Crystal	Symmetry	Case	Method	Remark	Result
tetragonal Rh2AgGa2	P4/mbm	neutral Rh antisite on the Ag site (RhAg), 30-atom cell, from the pure elements	DFT-PBEsol	-	E_f 0.26 eV
monoclinic Ag2AlTe3	Cc	Sb substitutional on Te (SbTe) (site 3 of 3), 1 in 18	r²SCAN+SOC	doubtful: the cells may differ in a second way, such as a distortion that only some of them made, so their differences needn't come from the stated change	DOS near EF (about ±0.4 eV) 0.271 states/eV per atom
monoclinic CaPt3B	Pm	neutral Ca vacancy defect (VCa), 30-atom cell, from the pure elements	DFT-r2SCAN	-	E_f 3.55 eV
tetragonal ordered In0.2Al0.8N	I-4	(100)-oriented surface, 3.5 Å film	HISS	-	IP 6.72 eV
orthorhombic MnFe7	Cmmm	(100)-oriented surface, 4.2 Å film	DFT-r2SCAN	-	net magnetization 3.15 μ_B/atom
monoclinic AgSn2As3	Cc	-	DFT-r2SCAN	-	GH 23.02 GPa; Young's modulus E in the Hill approximation 60.77 GPa; ν (Hill average) 0.320; vL (polycrystal) 3.910 km s⁻¹; polycrystalline transverse sound velocity 2.013 km s⁻¹; θD from the mean sound velocity 221.6 K
monoclinic AuPO4 (gold(III) phosphate)	C2/c	Pt substitutional on Au (PtAu), 1 in 6	DFT-PBEsol	-	cell spin magnetic moment 1 Bohr magnetons; highest spin moment of any atom 0.440 Bohr magnetons
L21 MnCo2Al	-	Zn substitutional on Mn (ZnMn), 1 in 8	MACE-MPA-0 (machine-learned potential)	-	substitutional energy 0.42 eV
VNbO4	Cm	-	r²SCAN-L	-	DOS near EF (about ±0.4 eV) 0.284 states/eV per atom; spin polarisation near the Fermi level 59.92 %; highest spin moment of any atom 1.687 Bohr magnetons
BaGeOsO6	P312	neutral Ba interstitial, 27-atom cell, from the pure elements	MACE-MPA-0 (machine-learned potential)	-	E_f -1.56 eV
SrCuBi	P63/mmc	(11-20) surface, 9.2 Å film	GAM	doubtful: it includes the strain energy of another functional's geometry	surface formation energy 0.47 J/m²
trigonal Ta2Mo2Se5Te3	P3m1	neutral Se vacancy defect (VSe) (site 2 of 5), 36-atom cell	DFT-PBEsol	-	DOS near EF (about ±0.4 eV) 0.461 states/eV per atom; cell spin magnetic moment 0.000 Bohr magnetons; highest spin moment of any atom 0.000 Bohr magnetons
Zr3Ir2RhAl3	P31m	neutral C interstitial, 27-atom cell, from the pure elements	r²SCAN+SOC	doubtful: it includes the strain energy of another functional's geometry	E_f 0.94 eV
Mg4Pd5Cu	P4/mmm	Ag substituting for Pd (next to 4 Cu, 4 Mg and 6 Pd), 1 in 20	r²SCAN+D3(BJ)-ATM	-	DOS near EF (about ±0.4 eV) 0.289 states/eV per atom
trigonal TaNbW2Co8	P3m1	neutral Co vacancy defect (VCo) (site 1 of 4), 36-atom cell, from the pure elements	r²SCAN+rVV10	doubtful: it includes the strain energy of another functional's geometry	E_f -1.35 eV
β-lanthanum disulphide	-	-	HISS	-	calculated band gap 1.62 eV